DFT results

- magnesia (MgO) [Fm-3m, cubic], P atom occupying a Mg lattice site (P_Mg), in the q = +3 charge state: HSE06 hybrid DFT direction-independent on-site spring constant k of phosphorus 35.4 eV/Å²
- α-Al2O3 [R-3c], P on O's site, neutral, 1 unpaired electron: GGA-PBEsol on-site force constant of P along the softest direction 8.3 eV/Å², middle eigenvalue of the on-site force-constant matrix of P 26.3 eV/Å², P self-force constant along the stiffest principal axis 37.6 eV/Å²